[DFT (r2SCAN)] Zr2IrPd [P2_1/m, monoclinic]: interband contribution to ε2 at 3 eV = 16, interband contribution to ε2 at 5 eV = 12
[DFT (r2SCAN)] Cr2MnSnN [P4/mmm, tetragonal]: interband contribution to ε2 at 3 eV = 12, interband contribution to ε2 at 5 eV = 7.8
[DFT (r2SCAN)] Ni2Cu2AuZn2 [C2/m]: interband contribution to ε2 at 3 eV = 9.5, interband contribution to ε2 at 5 eV = 6.5
[DFT (r2SCAN)] CaCu2Si [Cmcm, orthorhombic]: interband contribution to ε2 at 0.5 eV = 40, interband contribution to ε2 at 0.75 eV = 33, interband contribution to ε2 at 1 eV = 23, interband contribution to ε2 at 1.25 eV = 14, interband contribution to ε2 at 1.5 eV = 8.2, interband contribution to ε2 at 2 eV = 8.3
[DFT (r2SCAN)] Co2FeGa [P4/mmm, tetragonal]: interband contribution to ε2 at 3 eV = 17, interband contribution to ε2 at 5 eV = 7.5
[DFT (r2SCAN)] Ba2Sc2Sn2O [I4/mmm]: interband contribution to ε2 at 3 eV = 11, interband contribution to ε2 at 5 eV = 6.8
[DFT (r2SCAN)] Y2ScMgN [P4/mmm, tetragonal]: interband contribution to ε2 at 3 eV = 10, interband contribution to ε2 at 5 eV = 5.9
[DFT (r2SCAN)] Ba2Pd6ZnB [R-3m]: interband contribution to ε2 at 3 eV = 11, interband contribution to ε2 at 5 eV = 5.6
[DFT (r2SCAN)] HfCo4Ru [F-43m, cubic]: interband contribution to ε2 at 3 eV = 23, interband contribution to ε2 at 5 eV = 8.1
[r2SCAN+rVV10] Y3BiSb2 [P-3m1, trigonal]: interband contribution to ε2 at 3 eV = 11, interband contribution to ε2 at 5 eV = 9.7
[DFT (r2SCAN)] L12 Fe3Pt [Pm-3m, cubic]: interband contribution to ε2 at 0.5 eV = 60, interband contribution to ε2 at 0.75 eV = 62, interband contribution to ε2 at 1 eV = 29, interband contribution to ε2 at 1.25 eV = 23, interband contribution to ε2 at 1.5 eV = 21, interband contribution to ε2 at 2 eV = 20
[DFT (r2SCAN)] V6RhSi [Pm-3, cubic]: interband contribution to ε2 at 0.5 eV = 90, interband contribution to ε2 at 0.75 eV = 55, interband contribution to ε2 at 1 eV = 58, interband contribution to ε2 at 1.25 eV = 65, interband contribution to ε2 at 1.5 eV = 62, interband contribution to ε2 at 2 eV = 33
[DFT (r2SCAN)] Nb6NiRu [I4/mmm, tetragonal]: interband contribution to ε2 at 0.5 eV = 102, interband contribution to ε2 at 0.75 eV = 94, interband contribution to ε2 at 1 eV = 69, interband contribution to ε2 at 1.25 eV = 59, interband contribution to ε2 at 1.5 eV = 50, interband contribution to ε2 at 2 eV = 32
[DFT (r2SCAN)] Hf2Rh5Ir [Pbam, orthorhombic]: interband contribution to ε2 at 3 eV = 25, interband contribution to ε2 at 5 eV = 12
[DFT (r2SCAN)] Ca2AgSi3 [Fmmm, orthorhombic]: interband contribution to ε2 at 3 eV = 14, interband contribution to ε2 at 5 eV = 7.3
[DFT (r2SCAN)] CaZrAs [P4/nmm, tetragonal]: interband contribution to ε2 at 0.5 eV = 0.35, interband contribution to ε2 at 0.75 eV = 4.9, interband contribution to ε2 at 1 eV = 11, interband contribution to ε2 at 1.25 eV = 11, interband contribution to ε2 at 1.5 eV = 15, interband contribution to ε2 at 2 eV = 11
[DFT (r2SCAN)] Ba6Au5Bi [Immm, orthorhombic]: interband contribution to ε2 at 0.5 eV = 45, interband contribution to ε2 at 0.75 eV = 24, interband contribution to ε2 at 1 eV = 13, interband contribution to ε2 at 1.25 eV = 12, interband contribution to ε2 at 1.5 eV = 15, interband contribution to ε2 at 2 eV = 11
[DFT (r2SCAN)] Y2Mg [P4/mmm]: interband contribution to ε2 at 0.5 eV = 42, interband contribution to ε2 at 0.75 eV = 31, interband contribution to ε2 at 1 eV = 27, interband contribution to ε2 at 1.25 eV = 22, interband contribution to ε2 at 1.5 eV = 19, interband contribution to ε2 at 2 eV = 14
[DFT (r2SCAN)] LaNi2Al2 [Fddd]: interband contribution to ε2 at 0.5 eV = 107, interband contribution to ε2 at 0.75 eV = 52, interband contribution to ε2 at 1 eV = 30, interband contribution to ε2 at 1.25 eV = 22, interband contribution to ε2 at 1.5 eV = 17, interband contribution to ε2 at 2 eV = 13
[DFT (r2SCAN)] MgCu4P3 [P4/mmm, tetragonal]: interband contribution to ε2 at 3 eV = 14, interband contribution to ε2 at 5 eV = 11
[DFT (r2SCAN)] ordered MnCoNiIn0.5Ga0.5 [P-4m2, tetragonal]: interband contribution to ε2 at 3 eV = 14, interband contribution to ε2 at 5 eV = 6.8
[r2SCAN+U] Sr3Fe2PtO9 [P-3m1, trigonal]: interband contribution to ε2 at 0.5 eV = 18, interband contribution to ε2 at 0.75 eV = 14, interband contribution to ε2 at 1 eV = 6.6, interband contribution to ε2 at 1.25 eV = 6.4, interband contribution to ε2 at 1.5 eV = 4.8, interband contribution to ε2 at 2 eV = 6.4
[DFT (r2SCAN)] LaTaN2 [Pnma]: interband contribution to ε2 at 0.5 eV = 55, interband contribution to ε2 at 0.75 eV = 36, interband contribution to ε2 at 1 eV = 23, interband contribution to ε2 at 1.25 eV = 19, interband contribution to ε2 at 1.5 eV = 17, interband contribution to ε2 at 2 eV = 10
[DFT (r2SCAN)] PrCu2Ge2 [I4/mmm, tetragonal]: interband contribution to ε2 at 3 eV = 13, interband contribution to ε2 at 5 eV = 10
[r2SCAN+rVV10] KYCuSe3 [P2_1/m, monoclinic]: interband contribution to ε2 at 3 eV = 2.2, interband contribution to ε2 at 5 eV = 3.6
[DFT (r2SCAN)] BaNi2Sn2 [C2/m, monoclinic]: interband contribution to ε2 at 0.5 eV = 39, interband contribution to ε2 at 0.75 eV = 30, interband contribution to ε2 at 1 eV = 26, interband contribution to ε2 at 1.25 eV = 29, interband contribution to ε2 at 1.5 eV = 23, interband contribution to ε2 at 2 eV = 11
[DFT (r2SCAN)] Y2Sc4Si3O2 [I4/mmm, tetragonal]: interband contribution to ε2 at 0.5 eV = 32, interband contribution to ε2 at 0.75 eV = 16, interband contribution to ε2 at 1 eV = 14, interband contribution to ε2 at 1.25 eV = 15, interband contribution to ε2 at 1.5 eV = 14, interband contribution to ε2 at 2 eV = 13
[r2SCAN+rVV10] Sr2GaN [Pnma]: interband contribution to ε2 at 3 eV = 5.1, interband contribution to ε2 at 5 eV = 4.3
[DFT (r2SCAN)] Ca4Cu4Si3 [Cmcm, orthorhombic]: interband contribution to ε2 at 0.5 eV = 47, interband contribution to ε2 at 0.75 eV = 23, interband contribution to ε2 at 1 eV = 22, interband contribution to ε2 at 1.25 eV = 25, interband contribution to ε2 at 1.5 eV = 20, interband contribution to ε2 at 2 eV = 18
[DFT (r2SCAN)] Ca2AgGa7 [P-4m2, tetragonal]: interband contribution to ε2 at 0.5 eV = 19, interband contribution to ε2 at 0.75 eV = 38, interband contribution to ε2 at 1 eV = 23, interband contribution to ε2 at 1.25 eV = 29, interband contribution to ε2 at 1.5 eV = 25, interband contribution to ε2 at 2 eV = 26
[r2SCAN+rVV10] La4PSeS2 [P2/m]: interband contribution to ε2 at 3 eV = 4.0, interband contribution to ε2 at 5 eV = 5.3
[DFT (r2SCAN)] Mg2Ag6Sn [C2/m, monoclinic]: interband contribution to ε2 at 3 eV = 8.0, interband contribution to ε2 at 5 eV = 3.0